compound & space group & system & theory & result \\
\hline
Br2Cl2Cs2Zn & I4/mmm & - & r2SCAN+D3(BJ) & lowest optical phonon at the zone centre (negative if imaginary) -63.30 cm⁻¹; mean electronic relative permittivity 3.056; long-wavelength refractive index (mean over directions) 1.748; birefringence (extraordinary less ordinary index) -0.013 \\
AgGa2Zn5 & I4/mmm & - & PBEsol & lowest optical phonon at the zone centre (negative if imaginary) 63.87 cm⁻¹ \\
Ba3O7Sn2 & Cmmm & (001) biaxial strain, ε = +2% & r2SCAN & lowest optical phonon at the zone centre (negative if imaginary) 33.82 cm⁻¹; mean electronic relative permittivity 4.040; long-wavelength refractive index (mean over directions) 2.010 \\
AgMgZn2 & P4/mmm & - & HISS & lowest optical phonon at the zone centre (negative if imaginary) 99.31 cm⁻¹ \\
Sc4La3BiO12 & P1 & +1% biaxial strain in the (001) plane & PBEsol & lowest optical phonon at the zone centre (negative if imaginary) 46.05 cm⁻¹; mean electronic relative permittivity 5.327; long-wavelength refractive index (mean over directions) 2.308 \\
O2PtSc2 & I4/mmm & - & SevenNet-l3i5 (machine-learned potential) & lowest optical phonon at the zone centre (negative if imaginary) 49.27 cm⁻¹ \\
tantalum trialuminide & Pm-3m & - & SevenNet-l3i5 (machine-learned potential) & lowest optical phonon at the zone centre (negative if imaginary) 151.7 cm⁻¹ \\
CSn3Ta & Pm-3m & - & r2SCAN & lowest optical phonon at the zone centre (negative if imaginary) -51.65 cm⁻¹ \\
copper(I) telluride & C2/m & - & r2SCAN+D3(BJ) & lowest optical phonon at the zone centre (negative if imaginary) 63.36 cm⁻¹ \\
ordered Sr0.5Ca1.5Zn & P4/mmm & - & PBEsol & lowest optical phonon at the zone centre (negative if imaginary) 48.45 cm⁻¹; resistivity from phonons at 300 K (in the basal plane) 25.56 μΩ cm; resistivity from phonons at 300 K (along c) 33.57 μΩ cm; electron-phonon coupling constant λ 0.290; electrons' mean free path at 300 K 6.884 nm \\
CrFeV4 & P4/mmm & - & PET-OMat-S (machine-learned potential) & lowest optical phonon at the zone centre (negative if imaginary) 109.4 cm⁻¹ \\
Ca3Se2Te & P-3m1 & at 1 GPa & PBEsol & lowest optical phonon at the zone centre (negative if imaginary) 85.72 cm⁻¹; mean lattice thermal conductivity at 300 K 7.260 W/(m K); lattice thermal conductivity across the c axis at 300 K 7.113 W/(m K); lattice thermal conductivity along the c axis at 300 K 7.555 W/(m K); mean lattice thermal conductivity at 300 K with a single isotope of each element 7.592 W/(m K) \\
3R-copper indium oxide & - & -1.5% [11-20] uniaxial strain & r2SCAN & lowest optical phonon at the zone centre (negative if imaginary) 127.2 cm⁻¹ \\
NiCu3In2 & P-3m1 & +2.4% biaxial strain in the (10-10) plane, other dimensions held & MACE-MPA-0 (machine-learned potential) & lowest optical phonon at the zone centre (negative if imaginary) 54.83 cm⁻¹ \\
SrHgSi & P63/mmc & +1.6% uniaxial strain along [0001] & SOGGA & lowest optical phonon at the zone centre (negative if imaginary) 50.36 cm⁻¹ \\
AgGa2LiSe3Te & P1 & - & r2SCAN & lowest optical phonon at the zone centre (negative if imaginary) 41.98 cm⁻¹; mean electronic relative permittivity 6.812; long-wavelength refractive index (mean over directions) 2.610 \\